Computed values

compound & theory & conduction band offset Ec(second layer) − Ec(first layer) [eV] & valence band offset Ev(first layer) − Ev(second layer) [eV] & calculated band gap Eg of the first layer [eV] & calculated band gap Eg of the second layer [eV] \\
\hline
InxGa1−xAs (x = 0.3125)/In0.625Al0.375As0.5P0.5 heterojunction, (001) orientation, at the in-plane lattice constant of InP & HSE06 + spin-orbit coupling & 0.541 & 0.451 & 0.589 & 1.581 \\
CdS0.0625Te0.9375/Zn0.6875Cd0.3125Te on MgSe0.1875Te0.8125(001) & HSE06 + spin-orbit coupling & 0.411 & -0.050 & 1.166 & 1.527 \\